First-principles data

## Hf₃Nb₂C₃N₂(001) surface (I4/mmm, No. 139), slab thickness = 11.3 Å
LDA results
vacuum work function: 3.77 eV

## Co4PdNi3 (C2/m)
PBEsol results
density of states within about 0.2 eV of the Fermi energy: 1.125 states/eV per atom
spin polarization near the Fermi level: -71.06 %
G_Hill: 105.5 GPa
aggregate Young's modulus Y (VRH): 274.5 GPa
largest atomic spin magnetic moment: 1.741 μB
polycrystalline Poisson's ratio ν (Hill average): 0.300

## Mg₃HgSe₃Te (Pm, No. 6)
HSE06 results
average volume per atom: 28.7 Å³/atom

## Cu₂GeSeTe₂ (Imm2, No. 44)
r2SCAN results
heat of formation: -0.17 eV/atom

## Ge₂Sb₂SeTe₄ (Cm, No. 8), substitutional Sn on the Sb site (Sn_Sb) (next to 2 Se and 4 Te), on 1 of 8 sublattice sites
HSE06 results
remark: doubtful: it includes the strain energy of another functional's geometry
energy of substitution: -0.24 eV

## stannite Cu₂HgSnSe₄ (I4̄2m, No. 121)
HSE06 results
heat of formation: -0.39 eV/atom

## YPdBC(100) surface (P4/nmm, No. 129), slab thickness = 11.1 Å
LDA results
remark: doubtful: it includes the strain energy of another functional's geometry
specific surface energy: 2.07 J m⁻²

## stannite Cu₂HgSnTe₄, substitutional In on the Cu site (In_Cu), on 1 of 8 sublattice sites
r2SCAN results
energy of substitution: 0.45 eV

## Sc8CdAg3 (C2/m)
r2SCAN results
mean separation ⟨d⟩ between cadmium and its 12 closest neighbors: 3.115 Å
mean separation ⟨d⟩ between silver and its 12 closest neighbors: 3.095 Å

## Cs₂Li₂ThSe₄ (C2/m, No. 12), neutral vacancy on the Li sublattice (V_Li), supercell of 27 atoms
B3PW91 results
theoretical widest gap in the density of states around EF: 2.472 eV
theoretical electronic gap between occupied and empty levels: 0.428 eV
total spin magnetic moment of the cell: 1 μB
largest atomic spin magnetic moment: 0.277 μB

## Ir6CoNi (C2/m), neutral Ir vacancy (next to 1 Co, 8 Ir and 3 Ni), 32-atom cell
BEEF-vdW results
density of states within about 0.4 eV of the Fermi energy: 1.214 states/eV per atom
spin polarization near the Fermi level: -3.71 %
total spin magnetic moment of the cell: 7.588 μB
largest atomic spin magnetic moment: 1.471 μB

## GeSiO₄(001) surface (P2₁/c, No. 14), slab thickness = 9.4 Å
rev-vdW-DF2 results
VBM depth below vacuum: 7.35 eV

## V3S4 (C2/m), (010) surface, 7.9 Å film
r2SCAN results
remark: not the ground state; doubtful
net spin moment: 0.66 μ_B/atom

## η-AuSn₄(010) surface (Ccce, No. 68), slab thickness = 11.8 Å
HSEsol results
remark: doubtful: it includes the strain energy of another functional's geometry
specific surface energy: 0.45 J m⁻²

## LaRu₄B₄ (P4₂/n, No. 86)
r2SCAN+SOC results
density of states within about 0.4 eV of the Fermi energy: 0.504 states/eV per atom

## Cr₄N (Fdd2, No. 43)
PET-OMat-S (machine-learned potential) results
remark: without LO-TO splitting
ω_max(Γ): 695 cm-1

## CuTiGe(112̄0) surface (P6₃mc, No. 186), slab thickness = 6.1 Å
r2SCAN results
specific surface energy: 1.75 J m⁻²

## RuPt(112̄0) surface (P6̄m2, No. 187), slab thickness = 4.1 Å
r2SCAN results
vacuum work function: 5.14 eV

## Mg2Ga3AlO8 (R3m), neutral Mg-on-Ga antisite, 28-atom cell
HSE06 results
theoretical widest gap in the density of states around EF: 4.139 eV
theoretical electronic gap between occupied and empty levels: 0.593 eV
total spin magnetic moment of the cell: 1 μB
largest atomic spin magnetic moment: 0.396 μB

## Rh2In2Sn (P4/mbm), (100) surface, 10.6 Å film
r2SCAN results
specific surface energy: 1.23 J m⁻²

## SrCa₂Au (P4/mmm, No. 123), substitutional Li on the Au site (Li_Au), on 1 of 8 sublattice sites
HISS results
density of states within about 0.4 eV of the Fermi energy: 0.746 states/eV per atom

## V₂CuNi₅ (Cmmm, No. 65)
r2SCAN results
mean separation ⟨d⟩ between copper and its 12 closest neighbors: 2.499 Å

## Ba6GaSb2 (P-62m)
r2SCAN results
lattice constant a: 9.129 Å
lattice parameter c: 5.267 Å
density ρ: 4.967 g cm⁻³
mean nearest-neighbor separation: 3.587 Å
mean separation ⟨d⟩ between antimony and its 9 closest neighbors: 3.689 Å

## YPd2Sb (P63/mmc)
r2SCAN+SOC results
density of states within about 0.4 eV of the Fermi energy: 0.535 states/eV per atom